{"formula": "Pt2Ag3", "sg": "R-3m", "xc": "GGA-PBEsol", "formation energy [eV/atom]": -0.04}
{"formula": "PbHg2ZnTe4", "sg": "P3m1", "xc": "PET-OMat-S+D3(BJ) (machine-learned potential)", "average volume per atom [Å^3/atom]": 35.8}
{"formula": "1T-tin disulfide", "case": "uniaxially strained by -2% along [1-100]", "xc": "r²SCAN+D3(BJ)", "E(ε) − E(0) [meV atom⁻¹]": 3.746, "uniaxial stress σ (positive in tension) [GPa]": -2.584}
{"formula": "CaAgAl4", "sg": "F-43m", "xc": "PET-OMAD-S (machine-learned potential)", "remark": "without LO-TO splitting", "ω_max(Γ) [cm-1]": 401}
{"formula": "brookite titanium dioxide", "sg": "Pbca", "case": "uniaxially strained by -0.8% along [001]", "xc": "GFN1-xTB (tight binding)", "E(ε) − E(0) [meV atom⁻¹]": 0.403, "uniaxial stress σ (positive in tension) [GPa]": -1.565}
{"formula": "hafnium zirconium tin telluride HfZrSnTe6", "sg": "P312", "xc": "HSE06+D3(BJ)", "average volume per atom [Å^3/atom]": 28.9}
{"formula": "francium palladium platinum hydride Fr2PdPtH4", "sg": "Amm2", "xc": "SCAN", "computed VBM–CBM gap [eV]": 0.26}
{"formula": "potassium lithium zirconium fluoride KLiZrF6", "sg": "P312", "xc": "HSE06 hybrid DFT", "computed VBM–CBM gap [eV]": 9.44}
{"formula": "silver copper indium telluride AgCuIn2Te4", "sg": "I-42m", "xc": "GGA-PBEsol", "remark": "without LO-TO splitting", "ω_max(Γ) [cm-1]": 176}
{"formula": "NbPd2", "sg": "Cmcm", "case": "on the lattice of NbNi2", "xc": "GGA-PBEsol", "total EPC strength λ": 0.386, "average distance an electron travels between collisions at room temperature [nm]": 6.263}
{"formula": "lithium scandium tantalum oxide LiSc2TaO6", "sg": "R3", "case": "+2.25% equibiaxial strain in (0001), other strain components zero", "xc": "WC", "E(ε) − E(0) [meV atom⁻¹]": 12.23, "⟨σ_∥⟩ (tension positive) [GPa]": 7.356}
{"formula": "scandium nitride Sc2N", "sg": "P63mc", "case": "(11-20)-plane biaxial strain: +3.6%", "xc": "r2SCAN meta-GGA", "a-axis length [angstrom]": 3.303, "cell parameter along the c axis [angstrom]": 11.08, "mass density [g/cc]": 3.381, "mean nearest-neighbour distance [angstrom]": 2.220, "shortest N–neighbor distance in the first coordination shell [angstrom]": 2.208, "largest N–ligand distance in the first coordination shell [angstrom]": 2.317}